{"formula": "ordered ZnGa₂.₅Al₂.₅", "sg": "C2/m, #12", "xc": "r²SCAN", "resistivity–mean free path product along the worst axis [×10⁻¹⁶ Ω m²]": 10.7}
{"formula": "NiMgSi", "sg": "I4/mmm, #139", "xc": "r²SCAN", "bare conduction-electron plasma energy E_p [eV]": 5.24, "smallest principal value of unscreened ħω_p [eV]": 3.27, "ħω of the lowest plasmon [eV]": 16.72, "localized surface plasmon resonance quality factor −ε_1/ε_2 at 633 nm": 0.29, "solar absorptance α_s (opaque) [%]": 43, "visible transmittance T_vis at a film thickness of 10 nm [%]": 39}
{"formula": "Pt₂RhNb", "sg": "P4/mmm, #123", "xc": "r²SCAN", "DOS at E_F with SOC [per eV per atom]": 0.33, "cohesive energy including spin-orbit coupling [eV atom⁻¹]": 6.12}
{"formula": "Cu₃MgBa₂Sb₄", "sg": "P4̄m2, #115", "xc": "r2SCAN+rVV10", "remark": "metallic, and in good metals electrons carry most of the heat", "ratio of bulk to shear moduli (K/G)": 1.77, "v_l [km/s]": 4.01, "speed of sound (transverse waves) [km/s]": 2.27, "Debye velocity [km/s]": 2.53, "Debye temperature T_D [K]": 259, "minimum lattice thermal conductivity [W/mK]": 0.56}
{"formula": "Al₃Co₃Si₄", "sg": "Im3̄m, #229", "xc": "r²SCAN", "ω_p [eV]": 3.44, "RMS Fermi velocity [×10⁵ m/s]": 4.84, "bulk resistivity × electron mean free path [×10⁻¹⁶ Ω m²]": 20.9}
{"formula": "Tl2U3TaO12", "sg": "P-1", "xc": "r2SCAN+U", "conduction-band effective mass at 2° from [011̄] [m₀]": 17, "electron effective mass in a direction tilted 2 degrees from the a axis [m₀]": 45}
{"formula": "Sn₄PdRh₃Ca₂", "sg": "P4̄m2, #115", "xc": "r²SCAN", "hyperbolic spectral bandwidth Δ(ħω) [eV]": 0.00, "average interband dielectric loss factor ε″ over the 800–2500 nm band": 40}
{"formula": "Fe₃Mn₅Ca₄Sr₄O₂₄", "sg": "P1, #1", "xc": "r2SCAN+U", "theoretical insulating-spin bandgap [eV]": 1.24}
{"formula": "PtCuSr₂O₆", "sg": "R3̄, #148", "xc": "HSE", "maximum magnitude of the atomic-sphere moment μ(Cu) [μB]": 0.96, "maximum magnitude of the atomic-sphere moment μ(Pt) [μB]": 0.45, "maximum magnitude of the atomic-sphere moment μ(O) [μB]": 0.24}
{"formula": "IrZr₂", "sg": "I4/mcm, #140", "xc": "r²SCAN", "reflection dip wavelength λ_dip [nm]": 700, "R_min at the reflectivity dip [%]": 53}
{"formula": "KRbSiTeS₂", "sg": "C2/m, #12", "xc": "r2SCAN + spin-orbit coupling", "r2SCAN+SOC band gap [eV]": 2.42}
{"formula": "CrCmO3", "sg": "Pnma", "xc": "HSE", "maximum magnitude of the sphere-integrated Cm moment [μB]": 6.41, "maximum magnitude of the atomic-sphere moment μ(Cr) [μB]": 2.42}
{"formula": "WTl₂Cl₈", "sg": "C2/m, #12", "xc": "r2SCAN+rVV10", "thallium 6s occupation number per atom": 1.9, "centre of gravity of the occupied Tl 6s states with respect to the top of the valence band [eV]": -3.44, "thallium 6p occupation number per atom": 0.8, "tungsten 5d occupation number per atom": 4.2, "chlorine 3p occupation number per atom": 5.3, "centre of gravity of the occupied Cl 3p states with respect to the top of the valence band [eV]": -3.25}
{"formula": "Cs3SrMn2F9", "sg": "P-3m1", "xc": "HSE", "theoretical bandgap energy [eV]": 5.85}
{"formula": "Zn₂Pt₂Zr", "sg": "P2₁/m, #11", "xc": "r²SCAN", "elastic stiffness constant C46 [GPa]": -9.7}
{"formula": "ScNiGaN", "sg": "P4/nmm", "xc": "r²SCAN", "V_zz(N) [×10²¹ V/m²]": 0.79, "quadrupole asymmetry parameter for nitrogen": 0.00, "N NQCC (absolute value) [MHz]": 0.389, "highest zero-field quadrupole resonance frequency of the N nuclei [MHz]": 0.292}
{"formula": "Pt₆YB₂", "sg": "P6/mmm, #191", "xc": "r²SCAN", "reflectivity for light of wavelength 450 nm [%]": 58, "reflectivity for light of wavelength 550 nm [%]": 54, "reflectivity for light of wavelength 633 nm [%]": 50, "reflectivity for light of wavelength 650 nm [%]": 51}
{"formula": "Ag₂YCa", "sg": "P4/mmm, #123", "xc": "r²SCAN", "elastic stiffness constant C11 [GPa]": 90.3, "elastic stiffness constant C12 [GPa]": 35.7, "elastic stiffness constant C13 [GPa]": 44.7, "elastic stiffness constant C33 [GPa]": 79.8, "elastic stiffness constant C44 [GPa]": 27.0, "elastic stiffness constant C66 [GPa]": 17.2}
{"formula": "VBa₂S₃F₂", "sg": "Pnma, #62", "xc": "HSE", "theoretical bandgap energy [eV]": 2.27}
{"formula": "SrAg6In4", "sg": "P-6", "xc": "r²SCAN", "nearest-neighbour bond length d(Ag–In) [Å]": 2.79, "nearest-neighbour spacing d(Ag–Ag) [Å]": 2.88, "nearest-neighbour bond length d(Sr–Ag) [Å]": 3.48}
{"formula": "Lu₂EuSe₃", "sg": "P3̄m1, #164", "xc": "r²SCAN", "nearest-neighbour bond length d(Lu–Se) [Å]": 2.82, "nearest-neighbour bond length d(Eu–Se) [Å]": 3.00}
{"formula": "Sn₅La₈Sb", "sg": "I4̄, #82", "xc": "r²SCAN", "density of states at the Fermi energy [per eV per atom]": 0.87}
{"formula": "La₆CO₂N₂", "sg": "C2/m, #12", "xc": "r²SCAN", "lanthanum 5d occupation number per atom": 1.7, "occupied La 5d band centre relative to E_F [eV]": -2.40, "lanthanum 4f occupation number per atom": 0.2, "occupied La 4f band centre relative to E_F [eV]": -2.49, "carbon 2p occupation number per atom": 3.0, "occupied C 2p band centre relative to E_F [eV]": -1.72}
{"formula": "Mg8NiZn2", "sg": "C2/m", "xc": "r²SCAN", "formation energy [eV atom⁻¹]": -0.04}